According to HSE06, a Mn interstitial defect (Mnᵢ) in C (carbon) (Fd3̄m) (q = +1) (remark: from a small supercell, whose images affect the defect strongly) has a distance from Mn to C (the 8th to 10th nearest C) of 1.95 Å and a stretching force constant between Mn and C (the 8th to 10th nearest C) of 15.9 eV/Å².